| Crystal | Space group | Case | Theory | Remark | Result |
|---|---|---|---|---|---|
| cubic MoPdNi₄ | F-43m | - | PBEsol | - | DOS within ~0.2 eV of EF 0.911 states/eV per atom; Hill-averaged shear modulus GH 118.0 GPa; Young's modulus (Voigt–Reuss–Hill average) 306.5 GPa; stiffness matrix element C11 389.4 GPa; stiffness matrix element C12 184.9 GPa; stiffness matrix element C44 129.9 GPa |
| Ba4Ir2Pt2C3N | Fmmm | - | LAK | doubtful: it includes the strain energy of another functional's geometry | formation energy from the elements -0.43 eV/atom |
| monoclinic Sn₆S₅Se | C2/m | - | PBEsol | - | bulk modulus K 60 GPa |
| HgIn4Sb4S | R3m | - | r2SCAN | - | lowest zone-centre optic mode frequency (negative when imaginary) 10.77 cm⁻¹ |
| CdMnTe2 | Pmm2 | on the lattice of CdZnTe2 | LDA | - | DOS within ~0.4 eV of EF 0.463 states/eV per atom; spin polarization P close to the Fermi level -68.20 %; maximum local spin moment 4.187 μ_B |
| WFe3 | Pm-3m | - | HSE06 | doubtful: the cell isn't fully relaxed | cell volume per atom 12.3 Å³ per atom |
| orthorhombic GaAlTeS₂ | Cmc2₁ | - | LDA | - | formation energy from the elements -0.75 eV/atom |
| trigonal ZrHfAlC | P-3m1 | at the lattice parameters of ZrNbAlC | PBEsol | - | 300 K lattice-scattering resistivity in the basal plane 11.95 μΩ·cm; c-axis resistivity due to electron-phonon scattering at 300 K 45.86 μΩ·cm; mean free path of electrons at 300 K 11.10 nm |